When the (100) surface of Mo3C2 (Fddd) is calculated with r2SCAN meta-GGA, the work function is 4.32 eV.